At the r²SCAN+rVV10 level, BiScO3 (R3c) shows a bulk modulus B0 of 101 GPa.